β-Si3N4(0001) surface with 6.0 NH2 and 6.0 NH groups per nm², Si atom (in C4H11NSi; bonded to 2 H and N, and to N of the surface) of the adsorbed product of the step N-SiH2(NEt2)* + H → N-SiH2(NEtCHMe)* + H2 (earlier: SiH2(NEt2)2 binds at N-H and loses NEt2 as HNEt2), at a coverage of 0.67/nm²
functional: r2SCAN ΔSCF on r2SCAN+rVV10 geometries
remark: its lab check passed, but had no case like this; the product may have lower forms
core-level Si 2p3/2 binding energy (from the vacuum level of the adsorbate-free surface, calibrated to one measured line): 105.14 eV
core-level Si 2p3/2 binding-energy shift (relative to the substrate's own line): 0.47 eV
initial-state part of the Si 2p3/2 shift (relative to the substrate's own line): 0.06 eV
final-state (screening) part of the Si 2p3/2 shift (relative to the substrate's own line): 0.41 eV

two-atom system of uncharged He and Hg in free space, lowest state found, repulsive part of V(R), classical collision of moving He with stationary Hg, lab-frame projectile energy
functional: scalar-relativistic r2SCAN
remark: not checked against measurements
nuclear stopping cross section (at 102 eV): 7.28 eV Å²
nuclear stopping cross section (at 306 eV): 11.3 eV Å²
nuclear stopping cross section (at 1020 eV): 16.3 eV Å²
nuclear stopping cross section (at 3060 eV): 19.4 eV Å²

a-InGaZnO (In:Ga:Zn = 3:1:2), O atom (bonded to 2 In and 1 Ga at 1.83 to 2.28 Å), quenched structure 7, no defects
functional: r2SCAN meta-GGA
remark: such values missed their lab check; a learned potential made the glass
quadrupole coupling C_Q of ¹⁷O: 4.79 MHz
field-gradient asymmetry η: 0.63

parallel bilayer of PtS2 sliding from AbC AbC to AbC BcA stacking, stacking order: bottom → top, anions: uppercase
functional: rev-vdW-DF2
remark: not checked against measurements; sensitive to the choice of valence shells
interlayer binding energy (in AbC AbC stacking): 22.72 meV/Å²
sliding barrier (out of AbC AbC stacking): 55.42 meV per unit cell
sliding barrier per area (out of AbC AbC stacking): 5.088 meV/Å²
sliding barrier (out of AbC BcA stacking): 7.81 meV per unit cell
peak interlayer shear stress (out of AbC AbC stacking): 1201 MPa

C at the Σ9 symmetric tilt boundary with GB plane (114) and tilt axis [1-10] in bcc Mo, one impurity atom per 0.84 nm²
functional: DFT (PBEsol)
remark: the same calculation in r2SCAN missed its lab check
segregation energy from an interstitial site in bulk Mo (negative if bound) (most stable site): -2.77 eV

CsCl-type NiAl(110) with an ordered adlayer of one O atom per primitive surface cell, primitive surface unit cell
functional: LAK + Boltzmann transport
remark: the same calculation in r2SCAN missed its lab check on pure metals; the layer's order was imposed; the layer has no moiré or disorder to scatter from
diffuseness 1 - p of electron scattering (share of drift momentum lost, 0 if specular): 0.852
added resistivity times thickness per surface of a thick film (averaged over current directions): 11.85 μΩ cm nm
added resistivity times thickness per surface of a thick film (current along [001]): 6.41 μΩ cm nm
added resistivity times thickness per surface of a thick film (current along [1-10]): 17.32 μΩ cm nm

unpassivated MgO(100) surface, reaction Mg* + BCl3(g) → [1 B in Mg's place, with 1 Cl adsorbed]* + MgCl2(g) at a top Mg atom (originally bonded to 5 O), in-plane supercell area: 1.41 nm2
functional: r2SCAN+rVV10
remark: not checked against measurements
reaction energy of the conversion: 0.81 eV

fluorinated monoclinic ZrO2(-111) surface at a F coverage of 18.0 nm⁻², ligand transfer F* + BCl3 → Cl* + BFCl2, which hands Cl to a top Zr atom (originally bonded to 5 F and 3 O), in-plane supercell area: 1.33 nm2
functional: ωB97M-V//r2SCAN+rVV10
remark: not checked against measurements; the starting site has a lower form; the surface is metastable, as it has a lower form
adsorption energy before reaction (negative if bound): -0.48 eV
reaction energy (from the separated reactants to the separated products): -0.22 eV
reaction energy (from the separated reactants to the adsorbed products, before desorption): -0.14 eV

ordered Hf0.5Zr0.5O2 (Cmmm, #65), indium replacing zirconium (In_Zr)
functional: DD-RSH-CAM
distance from the In atom to its nearest neighbour, O (charge +1): 2.03 Å
displacement of the In atom from the lattice site (charge +1): 0.32 Å
distance from the In atom to its nearest neighbour, O (charge 0): 2.11 Å
displacement of the In atom from the lattice site (charge 0): 0.12 Å
distance from the In atom to its nearest neighbour, O (charge -1): 2.15 Å
displacement of the In atom from the lattice site (charge -1): 0.00 Å

hydrogenated amorphous silicon carbide (a-SiC:H, 42 at.% H, Si40C44H60 cell), reaction Si-Si + H2O → Si-OH + H-Si of one molecule with one Si-Si bond, for cleavage of one typical 2.31 Å bond between the Si under attack (bound to 1 H, 2 C, 1 Si) and the departing Si (bound to 2 C, 2 Si, at 103°, 113° and 114° to that bond)
functional: rev-vdW-DF2 on r2SCAN+rVV10 geometries
remark: not checked against measurements; the glass is a bond-switching model
energy of the molecule beside the bond before it reacts (relative to the free gas and the empty glass): -0.17 eV

rock salt GaN with Ca on 12.5% of the cation sites and compensating vacancies on 4.17% of the N sites, stress-free, one quasi-random Ga42Ca6N46 cell
functional: r2SCAN+rVV10
remark: not checked against measurements
lattice constant a: 4.412 Å

GaInO4Zn (P2/m, #10), antisite zinc on the gallium sublattice (Zn_Ga), Ga and Zn ordered in rows, charge +1, spin 1, about Cs symmetry, nucleus: Zn with 4 O at 1.94 to 1.99 Å, 2.47 Å from the atom with the most spin, mean of 2 alike
functional: PBEsol on HSE06 geometries
net spin on the atom (in its Voronoi cell): 0.037 electrons

an isolated pair of neutral B and S atoms, lowest electronic state found, classical scattering by the repulsive part of the potential, B striking S at rest, by laboratory energy
functional: scalar-relativistic r2SCAN
remark: not checked against measurements
nuclear stopping cross section (at 134 eV): 94.3 eV Å²
nuclear stopping cross section (at 401 eV): 137 eV Å²
nuclear stopping cross section (at 1337 eV): 183 eV Å²
nuclear stopping cross section (at 4012 eV): 196 eV Å²

orthorhombic (Pca2_1) Hf0.5Zr0.5O2(001) ferroelectric capacitor with B-terminated TiB2(0001) electrodes at zero bias, 8 cation planes thick, ordered alloy, AlB2-type TiB2 strained to fit the film, abrupt single-domain model, polarization counted from cubic fluorite, planes counted from the interface that the polarization points away from
functional: r2SCAN+rVV10
remark: not checked against measurements
density of states at the Fermi level in cation plane 1: 0.045 per eV per cation
density of states at the Fermi level in cation plane 2: 0.0018 per eV per cation
density of states at the Fermi level in cation plane 3: 0.00012 per eV per cation
density of states at the Fermi level in cation plane 4: 9.3e-06 per eV per cation
density of states at the Fermi level in cation plane 5: 2e-05 per eV per cation
density of states at the Fermi level in cation plane 6: 0.00023 per eV per cation

amorphous In-Ga-O with In:Ga = 1:1, O atom (neighbours Ga at 1.81 Å (which has 4 O), In at 2.12 Å (5 O), In at 2.12 Å (6 O)), defect-free melt-quenched model 2, after rearrangement to a lower-energy configuration, 1 eV broadening, energies calibrated against the measured peak of ZnO
functional: r2SCAN with half a core hole
remark: such values missed their lab check; a learned potential made the glass
onset of the O K-edge absorption (where the cross-section reaches 0.25 Mb): 531.87 eV
centroid of the O K-edge absorption (over 528 to 548 eV): 539.01 eV
peak energy of the O K-edge absorption (1st of 4 peaks): 534.8 eV
peak energy of the O K-edge absorption (2nd of 4 peaks): 537.3 eV
peak energy of the O K-edge absorption (3rd of 4 peaks): 542.8 eV
peak energy of the O K-edge absorption (4th of 4 peaks): 546.9 eV

ABC-type thermal ALD of Rh on Rh(111) (A = Rh(EtCp)(cod), B = O2, C = H2), doses: 10 Pa for 2 s then 100 Pa for 10 s then 100 Pa for 10 s, with 5 s purges, cod: 1,5-cyclooctadiene
functional: a mean-field microkinetic model on r2SCAN+rVV10//rev-vdW-DF2 (worse than guessing on published processes)
remark: this model missed its lab check; the model has no sink for the precursor's carbon, so any that stays limits growth; no sign that the precursor is stable; the slab's lower magnetic state isn't used
highest temperature of the ALD window (scanned from 50 to 400 °C): 400 °C